formula & system & method & remark & electronic energy change of the reaction, ΔE [eV] & free energy change of the reaction at 200 °C, 1 bar of each gas [eV] & free energy change of the reaction at 300 °C, 1 bar of each gas [eV] & free energy change of the reaction at 400 °C, 1 bar of each gas [eV] \\
\hline
reaction 5 MoO2Cl2(g) + 3 SiCl4(g) + 21 H2(g) -> Mo5Si3(s) + 22 HCl(g) + 10 H2O(g), per formula unit of Mo5Si3 & - & r2SCAN+rVV10//rev-vdW-DF2 & this method missed its lab check, putting depositions too far uphill & 7.73 & 6.45 & 5.80 & 5.18 \\
reaction Pt(CH3)3Cp(g) + 5 chd(g) → Pt(s) + 5 C6H6(g) + CpH(g) + 3 H2(g) + 3 CH4(g) & chd: 1,3-cyclohexadiene & r2SCAN+rVV10//rev-vdW-DF2 & this method missed its lab check, putting depositions too far uphill & -4.15 & -8.21 & -8.89 & -9.58 \\
the reaction MoOCl4(g) + 2 HCOOH(g) → Mo(s) + 2 CO2(g) + 1/2 O2(g) + 4 HCl(g) & - & optB88-vdW//rev-vdW-DF2 & this method missed its lab check, putting depositions too far uphill & 3.47 & 0.96 & 0.52 & 0.08 \\
the reaction TiCpCl3(g) + 7/2 SiH2I2(g) → TiSi2(s) + 3/2 SiCl2(g) + 5/2 C2H2(g) + 7/2 H2(g) + 7 I(g) & - & optB88-vdW//rev-vdW-DF2 & this method missed its lab check, putting depositions too far uphill & 20.43 & 14.40 & 13.22 & 12.04 \\
the reaction Ni(CH2CHCH2)2(g) + 2 SiH3N(CH3)2(g) → NiSi2(s) + CH3CHCH2(g) + 2 HN(CH3)2(g) + CH2CCH2(g) + 2 H2(g) & - & rev-vdW-DF2 & this method missed its lab check, putting depositions too far uphill & -0.67 & -2.53 & -2.92 & -3.30 \\
the reaction Ru(acac)3(g) + 27/10 SiH4(g) → Ru(s) + 27/10 SiH3OC(CH3)(CHC(CH3)(O))(g) + 3/10 CO2(g) + 6/5 CH4(g) & acac: acetylacetonate & r2SCAN+rVV10//rev-vdW-DF2 & this method missed its lab check, putting depositions too far uphill & -2.47 & -2.90 & -3.03 & -3.16 \\
the reaction 2 Co(EtCp)2(g) + SiHCl3(g) → Co2Si(s) + 11/3 cyclo[C(CHCH3)CHCHCHCH](g) + 7/6 C2H4(g) + 3 HCl(g) & - & optB88-vdW//rev-vdW-DF2 & this method missed its lab check, putting depositions too far uphill & 5.04 & 0.95 & 0.20 & -0.56 \\
Co(CO)4(g) + 6 SiH2Cl2(g) → CoSi2(s) + 4 SiHCl3(g) + 4 CO(g) + 4 H2(g) & - & rev-vdW-DF2 & this method missed its lab check, putting depositions too far uphill & 0.44 & -2.45 & -2.97 & -3.51 \\
reaction of NiCl2(g) with 1/4 Si2H6(g) to give Ni(s), 1/2 SiCl4(g) and 3/4 H2(g) & - & rev-vdW-DF2 & this method missed its lab check, putting depositions too far uphill & -3.03 & -2.75 & -2.69 & -2.62 \\
the reaction 7 AlH3(N(CH3)3)(g) + ZrF4(g) → ZrAl3(s) + 4 AlH2F(g) + 7 N(CH3)3(g) + 13/2 H2(g) & - & optB88-vdW//rev-vdW-DF2 & this method missed its lab check, putting depositions too far uphill & 3.62 & -2.83 & -4.05 & -5.28 \\
the reaction Ni(dmap)2(g) + 3/2 [Al(CH3)2Cl]2(g) → NiAl(s) + 1/2 Al(dmap)(CH3)2(g) + 3/2 Al(dmap)Cl2(g) + 5 CH3(g) & dmap: 1-dimethylamino-2-propoxide & rev-vdW-DF2 & this method missed its lab check, putting depositions too far uphill & 5.51 & 1.90 & 1.25 & 0.61 \\
Mo(PF3)6(g) + 4 SiH2I2(g) → MoSi2(s) + 2 SiI4(g) + 6 PF3(g) + 4 H2(g) & - & optB88-vdW//rev-vdW-DF2 & this method missed its lab check, putting depositions too far uphill & 1.77 & -3.35 & -4.30 & -5.24 \\